First-principles data

When Ca2Co2BSi [No. 71] is calculated with DFT (PBEsol), the calculated band gap is 0.0 eV.